HSE06 predicts that a W_{i} center in zinc-blende ZnS in F-43m has a nearest-neighbour W–S distance, charge state +3 of 2.57 angstrom, a nearest-neighbour W–Zn distance, charge state +2 of 2.55 angstrom, a nearest-neighbour W–Zn distance, charge state +1 of 2.53 angstrom, a nearest-neighbour W–Zn distance, charge state 0 of 2.53 angstrom and a nearest-neighbour W–S distance, charge state -1 of 2.40 angstrom.